Computed values

At the r2SCAN+rVV10 level, CuAg3Mo2Te8 [F222] (+1% biaxial strain in the (010) plane) shows a longest distance from Ag to its first shell of neighbours of 3.069 Å and a strain normal to the (010) plane of -0.637 %. At the DFT-r2SCAN level, AgCu4NiSn2 [Pmm2] shows a longest distance from Ag to its first shell of neighbours of 2.988 Å. According to DFT-r2SCAN, orthorhombic Ag1 Au1 In4 Yb2 [No. 38] (uniaxial strain ∥ [010]: +1.5%) has a longest distance from Ag to its first shell of neighbours of 3.278 Å and a mean transverse strain of -0.502 %. According to DFT-r2SCAN, monoclinic Ag2 S5 Sb2 Se1 [No. 8] (at a pressure of 6 GPa) has a longest distance from Ag to its first shell of neighbours of 2.826 Å and a change in volume of -15.12 %. According to DFT-r2SCAN, monoclinic Ag5 Sc1 [No. 12] ((010) in-plane biaxial strain of +1%) has a longest distance from Ag to its first shell of neighbours of 3.060 Å and a strain normal to the (010) plane of -1.625 %. At the DFT-HSE06 level, Ag2SnSSe2 [Cmc21] shows a longest distance from Ag to its first shell of neighbours of 2.715 Å. According to DFT-HSE06, monoclinic Ag1 Au1 K2 P2 Rb2 [No. 6] ((010) in-plane biaxial strain of -0.75%) has a longest distance from Ag to its first shell of neighbours of 2.450 Å and a strain normal to the (010) plane of 0.709 %. At the DFT-r2SCAN level, monoclinic Ag2 Co1 Cu3 Sn2 [No. 6] (at a pressure of 2 GPa) shows a longest distance from Ag to its first shell of neighbours of 3.120 Å and a change in volume of -1.640 %.